DFT results

## Ag8Rb2Se3Te3 (Pmm2, #25), on the lattice of Cs2Ag8Te3Se3
PBEsol results
⟨d_NN⟩: 2.814 Å
mean distance d_avg of the 20 nearest atoms from the Rb site: 4.056 Å

## IrNiSi2Ti2 (P21/m, #11), +1.5% uniaxial strain along [001], other dimensions held
PBE results
⟨d_NN⟩: 2.450 Å
smallest first-neighbour distance of silicon: 2.320 Å
maximum first-shell bond length around silicon: 2.704 Å

## GeHf3O8 (C2), +3.38% shear strain between [001] and [010]
PBEsol results
⟨d_NN⟩: 1.850 Å
smallest first-neighbour distance of oxygen: 1.745 Å
maximum first-shell bond length around oxygen: 1.945 Å

## InSe4V (P21/c, #14), +1% uniaxial strain along [010], other dimensions held
PBEsol results
⟨d_NN⟩: 2.514 Å
smallest first-neighbour distance of selenium: 2.446 Å
maximum first-shell bond length around selenium: 2.925 Å